DFT-r2SCAN predicts that B19 TiAu [Pmma] (-1% (100) biaxial strain) (remark: without LO-TO splitting) has a top zone-centre optical mode of 217 cm⁻¹. DFT-HSE06 predicts that Ba2SbAs3Bi2 [P1] has a computed band gap of 0.5 eV. WC gives MgHfN2 [R-3m] (remark: doubtful: it includes the strain energy of another functional's geometry) a formation energy per atom of -1.5 eV/atom. Experimentally, AuCu3 (phase not stated) has a band gap of 0 eV (metallic, no gap). r2SCAN+D3(BJ) predicts that AuCu<sub>3</sub> [I4/mmm] has a computed band gap of 0.0 eV. CAM-B3LYP gives SrGeN<sub>2</sub>O<sub>8</sub> [C2/m] a computed band gap of 8.5 eV. DFT-r2SCAN gives Ni<sub>3</sub>Ag<sub>3</sub>O<sub>4</sub> [R-3m] (remark: without LO-TO splitting) a top zone-centre optical mode of 669 cm⁻¹. r2SCAN0 gives AgCuHgGeSe4 [I-4] a computed band gap of 1.2 eV. DFT-PBEsol gives Zr<sub>4</sub>Zn<sub>3</sub>In [P4/mmm] a computed band gap of 0.0 eV. MACE-MPA-0 (machine-learned potential) predicts that GdCuO<sub>2</sub> [P6<sub>3</sub>/mmc] (-3% (0001) biaxial strain) has a strain energy per atom of 16.44 meV atom⁻¹ and an average of the two in-plane principal stresses (tension taken as positive) of -5.466 GPa. DFT-r2SCAN gives GaAl3Sb3As [Pm] a bulk modulus K of 59 GPa. PBEsol+SOC predicts that Tl2PbCl6 [P-3m1] has a computed minimum vertical band gap of 1.547 eV. DFT-r2SCAN predicts that CuAu-I ordered In<sub>0.5</sub>Ga<sub>0.5</sub>As (under uniaxial strain of +3% in the [001] direction) has a V/N of 26 Å3/atom. DFT-r2SCAN predicts that FrLuS2 [P63/mmc] has a static dielectric constant ε<sub>0</sub> of 12. DFT-HSE06 gives Ta2InC [R3m] a DOS near E<sub>F</sub> (about ±0.2 eV) of 0.333 states/eV per atom and an avg. Fermi velocity v<sub>F</sub> of 6.006 10⁵ m/s. DFT-r2SCAN gives V<sub>5</sub>Cr [P4/mmm] (at the lattice parameters of Ta<sub>5</sub>Cr) (remark: doubtful; without LO-TO splitting) a top zone-centre optical mode of 195 cm⁻¹. ωB97X predicts that MgPbSSe [R3m] has a computed minimum vertical band gap of 5.740 eV.